MgSc2CSb (P2/m, monoclinic) was studied in DFT (PBEsol), where its electronic density of states near the Fermi level (within about 0.4 eV) equals 0.468 states/eV per atom.

Within DFT (PBEsol), the (100) surface of B19 TiAu (Pmma) (13.8 Å film) is found to have an electronic density of states near the Fermi level (within about 0.2 eV) of 1.183 states/eV per atom, a spin polarization near the Fermi level of 1.31 % and a maximum site-projected spin moment of 0.753 Bohr magnetons.

Within HISS+SOC, the (110) surface plane of MgHfZrZn (P4mm, tetragonal) (8.7 Å thick film) (remark: doubtful: it includes the strain energy of another functional's geometry) is found to have an E_surf of 1.58 J/m2.

A substitutional Cl impurity at the S site in Ga4TeSe2S (P3m1, trigonal) (site fraction 1/4) was studied in PET-OMat-S (machine-learned potential) (remark: doubtful: it includes the strain energy of another functional's geometry), where its ΔE_sub equals 0.15 eV.

Within DFT (r2SCAN), the (10-10) surface of Y2Co3Ge (P63/mmc) (4.5 Å film) (remark: doubtful) is found to have a spin polarization near the Fermi level of -23.04 %.

A substitutional In impurity at the Si site (site 7 of 10) in SnGe3Si10 (R3m, rhombohedral) (site fraction 1/30) was studied in DFT (PBEsol), where its electronic density of states near the Fermi level (within about 0.4 eV) equals 0.110 states/eV per atom.

Within SG4, a neutral Ag-on-Zr antisite in ZrPd5Ag2 (I4/mmm, tetragonal) (supercell of 32 atoms) is found to have an electronic density of states near the Fermi level (within about 0.4 eV) of 0.556 states/eV per atom.

Cr3MnGa2 (P4mm, tetragonal) was studied in MGGAC, where its electronic density of states near the Fermi level (within about 0.4 eV) equals 0.719 states/eV per atom.

Within r2SCAN+rVV10, a substitutional Ni impurity at the Fe site (site 3 of 5) in Fe14AlSi (P4/mmm, tetragonal) (site fraction 1/28) (remark: doubtful: it includes the strain energy of another functional's geometry) is found to have a ΔE_sub of 0.20 eV.

RbO2I (Cmcm, orthorhombic) was studied in DFT (r2SCAN), where its average volume per atom equals 21.8 Å^3/atom.

The (100) surface of IrCo4Al5 (Cmmm) (8.1 Å film) was studied in DFT (r2SCAN), where its electronic density of states near the Fermi level (within about 0.2 eV) equals 0.581 states/eV per atom.

The (001) surface plane of germanium telluride (P4/m, tetragonal) (9.9 Å thick film) was studied in DFT (PBEsol), where its E_surf equals 0.41 J/m2.